compound & symmetry & system & functional & remark & result \\
\hline
AgAuN2O6 & P2 & - & HSE06 hybrid DFT & - & computed energy band gap 3.08 eV \\
Y2CF2 & - & (11-20) film, about 7 Å thick (on the ordered crystal's own axes) & HSE06 hybrid DFT & - & computed energy band gap 1.82 eV \\
tetragonal Al$_{5}$Cu$_{2}$ & I4/mmm & (101) surface, 8.3 Å film & EAM (force field) & - & surface energy γ 1.18 J/m^2 \\
orthorhombic Ca$_{3}$FeN$_{3}$ & Cmcm & (001) surface, 12.4 Å film & r2SCAN meta-GGA & - & computed energy band gap 0.18 eV \\
YFeC & P42/mmc & neutral Y vacancy, 24-atom cell, from the pure elements & DFT (PBEsol) & - & E$_{form}$ 5.98 eV \\
tetragonal Al$_{5}$Fe & I4/mcm & neutral vacant Al site (2-fold site), 24-atom cell & r2SCAN+rVV10 & - & electronic density of states near the Fermi level (within about 0.4 eV) 0.445 states/eV per atom; spin polarisation of the electronic states near the Fermi level -19.95 %; net spin magnetization integrated over the cell 5.072 μ_B; max. atomic spin moment m$_{s}$ 1.636 μ_B \\
tetragonal Fe$_{2}$MnNi$_{7}$Pd$_{2}$ & P-4m2 & Au substituting for Pd, 1 in 8 & r2SCAN meta-GGA & - & lattice constant a 3.620 Å; c 10.86 Å; mean dopant–neighbour distance over the 12 closest atoms 2.608 Å; change in cell volume per atom 0.394 % \\
tetragonal Ce$_{2}$MgNi$_{2}$ & P4/mbm & (100) surface, 3.7 Å film & PBEsol+SOC & - & net magnetization 0.42 μ_B/atom \\
tetragonal CaCs$_{4}$F$_{5}$ & I4/m & - & GAM & doubtful: it includes the strain energy of another functional's geometry & formation enthalpy -2.74 eV/atom \\
tetragonal Al$_{2}$CaS$_{4}$ & I422 & Ba substituting for Ca, 1 in 4 & HSE06 hybrid DFT & - & substitutional energy -0.71 eV \\
tetragonal Al$_{3}$C$_{4}$FeLa$_{4}$N$_{4}$ & I-42m & - & rMS-RPBEl & doubtful: it includes the strain energy of another functional's geometry & formation enthalpy -0.40 eV/atom \\
trigonal Sb$_{2}$Se$_{5}$Sn$_{2}$ & P-3m1 & neutral Se-on-Sb antisite, 36-atom cell, from the pure elements & DFT-LDA & doubtful: it includes the strain energy of another functional's geometry & E$_{form}$ 1.38 eV \\
monoclinic FeIr$_{2}$Ni$_{8}$ & C2/m & (100) surface, 12.3 Å film & HSE06 hybrid DFT & - & computed energy band gap 0.00 eV \\
tetragonal LaSi$_{4}$Sr & I-4m2 & (100) surface, 6.6 Å film & MACE-MPA-0 (machine-learned potential) & - & surface energy γ 0.88 J/m^2 \\
rhombohedral INa$_{2}$O$_{6}$Sc & R-3 & (11-20) surface, 11.0 Å film & HISS & - & E$_{vac}$ − E$_{CBM}$ 4.70 eV \\
monoclinic Ag$_{2}$Pd$_{3}$Sn & P2/m & In substituting for Pd (next to 6 Ag, 4 Pd and 2 Sn), 1 in 12 & r2SCAN meta-GGA & - & electronic density of states near the Fermi level (within about 0.4 eV) 0.344 states/eV per atom \\
monoclinic ordered TiSi$_{0.75}$Ge$_{0.25}$ & P2/m & neutral vacant Ge site, 32-atom cell, from the pure elements & HSE06 hybrid DFT & doubtful: it includes the strain energy of another functional's geometry & E$_{form}$ 2.15 eV \\
Hf3Au2CuAl3 & P-62m & (10-10) surface, 17.5 Å film & r2SCAN+SOC & - & electronic density of states near the Fermi level (within about 0.2 eV) 0.470 states/eV per atom \\
monoclinic AgCuSnTe$_{3}$ & P2$_{1}$/m & neutral Te-on-Sn antisite, 24-atom cell, from the pure elements & r2SCAN+rVV10 & doubtful: it includes the strain energy of another functional's geometry & E$_{form}$ 0.55 eV \\
orthorhombic ordered Cd$_{0.25}$Mg$_{0.5}$Zn$_{0.25}$Te & Pmm2 & - & PET-OMat-S (machine-learned potential) & - & excess enthalpy over a mechanical mixture of Pmm2 CdZn$_{3}$Te$_{4}$ and Pmm2 CdMg$_{3}$Te$_{4}$ 6.080 meV per atom \\
WAg & Cmme & (001) surface, 9.3 Å film & HSEsol & - & computed energy band gap 0.00 eV \\
hexagonal GaMg$_{2}$ & P6$_{3}$/mmc & In substituting for Mg, 1 in 36 & r2SCAN meta-GGA & - & lattice constant a 3.185 Å; c 14.01 Å; mean dopant–neighbour distance over the 12 closest atoms 3.111 Å; change in cell volume per atom 1.135 % \\
monoclinic BaSe$_{4}$SrTi & P2$_{1}$/m & Nb substituting for Ti, 1 in 4 & HSE06 hybrid DFT & - & substitutional energy 1.89 eV \\
Pd6SiSb2 & P-62m & (10-10) surface, 6.0 Å film & r2SCAN meta-GGA & - & electronic density of states near the Fermi level (within about 0.2 eV) 0.494 states/eV per atom \\
monoclinic Ni$_{5}$Si$_{2}$ & P2/m & Ag substituting for Ni (11-fold site), 1 in 20 & r2SCAN meta-GGA & - & electronic density of states near the Fermi level (within about 0.4 eV) 0.530 states/eV per atom \\
VCr3 & P4/mmm & Nb substituting for V, 1 in 8 & HSE06 hybrid DFT & - & electronic density of states near the Fermi level (within about 0.4 eV) 0.443 states/eV per atom \\
tetragonal Rb$_{2}$SnSrTe$_{4}$ & I-42m & (001) surface, 11.9 Å film & HSE06 hybrid DFT & - & ionisation energy 5.50 eV \\
Sc2Rh5P2 & P4/mmm & neutral P vacancy, 36-atom cell & r2SCAN+SOC & - & electronic density of states near the Fermi level (within about 0.4 eV) 0.559 states/eV per atom \\
tetragonal Cu$_{2}$HfPd$_{5}$ & I4/mmm & (100) surface, 4.0 Å film & HSE06 hybrid DFT & - & computed energy band gap 0.00 eV \\
tetragonal O$_{6}$V$_{2}$W & P4$_{2}$/mnm & (001) surface, 8.6 Å film & DFT (PBEsol) & - & net magnetization 0.44 μ_B/atom \\
hexagonal PPdSc & P-62m & (10-10) surface, 22.6 Å film & HISS & - & computed energy band gap 0.00 eV \\
Mg3RhPd2Ga3 & P-62m & - & DFT-LDA & - & electronic density of states near the Fermi level (within about 0.4 eV) 0.418 states/eV per atom \\